Simulation summary

r²SCAN gives Co3 Fe1 Ga6 Ru2 (space group C2/m, no. 12) a mean atomic volume of 12 Å^3/atom.
GGA-PBEsol predicts that Ca2BrF3 (space group Pn-3m) has a ΔEf of -3.1 eV atom⁻¹.
r²SCAN gives K1 Mg1 P1 (space group P4/nmm, no. 129) a ΔEf of -0.8 eV atom⁻¹.
EV93 gives Al1 N5 Sc2 Y2 (space group R3m, no. 160) (remark: doubtful) a mean high-frequency relative permittivity of 10.30 and an isotropically averaged refractive index n(λ → ∞) of 3.210.
mBEEF predicts that Co1 Pd2 Pt2 (space group I4mm, no. 107) has a net magnetization of 0.6 μ_B/atom.
GGA-PBEsol gives AlN (space group Fm-3m) (+2.4% biaxial strain in the (001) plane) an energy relative to the unstrained structure of 13.29 meV per atom and a mean in-plane stress (negative in compression) of 10.29 GPa.
r2SCAN+SOC gives Ag2 Al1 Ba2 (space group Immm, no. 71) (in the unit cell of Sr2Ag2Al) an average DOS within approximately ±0.2 eV of the Fermi level of 0.617 states/eV per atom.
LDA predicts that Cs2CaTeS (space group Ima2) has a calculated bandgap energy of 2.1 eV.
r²SCAN gives B2 RhAl ((111) in-plane biaxial strain of +2%, no out-of-plane cell relaxation) a mean nearest-neighbour distance of 2.579 angstrom, a distance from aluminum to the closest atom in its first coordination shell of 2.579 angstrom and a longest Al bond length in the first coordination shell of 2.625 angstrom.
GGA-PBEsol gives BaLa3Al8 (space group P3m1) (remark: without LO-TO splitting) a highest phonon wavenumber at q = 0 (without LO–TO splitting) of 296 cm-1.
GGA-PBEsol predicts that Al1 H1 Se2 (space group Cm, no. 8) has a Se-site bond distance averaged over the first neighbor shell of 1.824 angstrom.
GGA-PBEsol gives ordered Sc0.4In0.2Ga0.4N (space group C2/m, no. 12) (remark: doubtful) a hole effective mass mh* harmonically averaged over directions of 0.512 m0.